Calculated properties

baddeleyite (zirconium oxide), Cl dopant on an O site adjacent to a Ga dopant on a Zr site, charge -1, spin 1/2, on the O site with 3 Zr at a mean 2.09 Å, about C1 symmetry, nucleus: Zr with 6 O at 2.12 to 2.29 Å and 1 Cl at 2.51 Å, with the most spin | DFT-HSE06 (remark: hardly checked against measurements for such a metal; this charge is never the stable one; much of the isotropic part may be the PAW potential's error; the isotropic part is numerically unsure by about 3 MHz; the orbital term is left out, and may be large; the isotropic part lacks core polarization) | smallest-magnitude principal value of the ⁹¹Zr hyperfine tensor 36.9 MHz | intermediate-magnitude principal value of the ⁹¹Zr hyperfine tensor 62.8 MHz | ⁹¹Zr hyperfine interaction tensor eigenvalue of greatest magnitude 78.2 MHz
ordered Hf0.5Zr0.5O2 in Pc, La dopant on a Hf site adjacent to an Y dopant on a Hf site, polar orthorhombic phase, Hf and Zr in alternate (001) planes, charge -1, spin 1/2, about C1 symmetry, nucleus: Zr with 7 O at 2.03 to 2.28 Å, 2.07 Å from the atom with the most spin | DFT-HSE06 (remark: this charge is never the stable one; the isotropic part is numerically unsure by about 3 MHz; the isotropic part lacks core polarization) | smallest-magnitude principal value of the ⁹¹Zr hyperfine tensor 14.2 MHz | intermediate-magnitude principal value of the ⁹¹Zr hyperfine tensor 14.5 MHz | ⁹¹Zr hyperfine interaction tensor eigenvalue of greatest magnitude 16.5 MHz